First-principles data

Task: estimate the MACE-MPA-0 (machine-learned potential) result for rhombohedral SmKS2 (R-3m, No. 166).
Answer: ΔHf -1.88 eV per atom

Task: estimate the BEEF-vdW result for monoclinic SnLa4AsTe2 (P2/m, No. 10).
Answer: ΔHf -1.40 eV per atom

Q: What does HSE06 give for Ti3Au3Zn3Al2Ga (P-1) (P-1 order with 56% unlike pairs) (remark: doubtful: it includes the strain energy of another functional's geometry)?
A: The ΔHf is -0.37 eV per atom.

Task: estimate the HSE06 result for cubic CuNi4Se8 (F-43m, No. 216) (remark: doubtful: the cells may be in different spin or electronic states, so their differences needn't come from the stated change).
Answer: ΔHf -0.31 eV per atom

Q: What does SCAN+rVV10 give for tetragonal Pt2NbIn (P4/mmm, No. 123)?
A: The ΔHf is -0.66 eV per atom.

Q: What does LDA give for tetragonal RhIrFe6Ti8 (I4/mmm, No. 139) (remark: doubtful: it includes the strain energy of another functional's geometry)?
A: The ΔHf is -0.58 eV per atom.

Q: What does r2SCAN+SOC give for tetragonal Hf5Se4 (I4/m, No. 87)?
A: The ΔHf is -1.06 eV per atom.

Task: estimate the r2SCAN+D3(BJ) result for monoclinic Ag2SbAlTe4 (C2, No. 5) (remark: doubtful: it includes the strain energy of another functional's geometry).
Answer: ΔHf -0.13 eV per atom

Q: What does r2SCAN give for tetragonal SnLaO (P4/nmm, No. 129)?
A: The ΔHf is -2.36 eV per atom.

Q: What does PBEsol give for SrCr2NiF8 (Cmmm)?
A: The ΔHf is -2.40 eV per atom.

Task: estimate the optPBE-vdW result for monoclinic Au3LuAs2 (C2/m, No. 12) (remark: doubtful: it includes the strain energy of another functional's geometry).
Answer: ΔHf -0.27 eV per atom

Task: estimate the MACE-MPA-0 (machine-learned potential) result for tetragonal UPS (I4/mmm, No. 139).
Answer: ΔHf -1.18 eV per atom

Task: estimate the PBEsol result for Hg5SSeTe3 (R3m).
Answer: ΔHf -0.14 eV per atom

Q: What does PBEsol give for hexagonal GaMgB4 (P6/mmm, No. 191)?
A: The ΔHf is 0.08 eV per atom.

Q: What does MACE-MPA-0 (machine-learned potential) give for hexagonal NiCoSi (P63/mmc, No. 194)?
A: The ΔHf is -0.45 eV per atom.

Q: What does r2SCAN give for tetragonal La5BaS8 (I-4, No. 82)?
A: The ΔHf is -2.50 eV per atom.

Task: estimate the LDA result for tetragonal CdSrCs2Sb2 (P-4m2, No. 115) (remark: doubtful: it includes the strain energy of another functional's geometry).
Answer: ΔHf -0.63 eV per atom

Task: estimate the AM05 result for tetragonal CuAg2SiO4 (I-4, No. 82).
Answer: ΔHf -1.10 eV per atom

Q: What does BLYP give for hexagonal Fe3Cr (P-6m2, No. 187)?
A: The ΔHf is 0.22 eV per atom.

Q: What does vdW-DF-cx give for rhombohedral Mo2V3 (R-3m, No. 166) (remark: doubtful: it includes the strain energy of another functional's geometry)?
A: The ΔHf is -0.12 eV per atom.

Task: estimate the MACE-MPA-0 (machine-learned potential) result for HfTiSi4C6 (Cm).
Answer: ΔHf -0.05 eV per atom

Q: What does MS-PBEl give for orthorhombic Pd5Ni5Ta2 (Pmmm, No. 47) (remark: doubtful: it includes the strain energy of another functional's geometry)?
A: The ΔHf is -0.26 eV per atom.

Task: estimate the HSE06 result for trigonal ZnMg2Li9O3 (P-3m1, No. 164) (remark: doubtful: it includes the strain energy of another functional's geometry).
Answer: ΔHf -0.80 eV per atom

Task: estimate the PBEsol result for orthorhombic Ru4Zr2NbGe2Si2 (Immm, No. 71).
Answer: ΔHf -0.67 eV per atom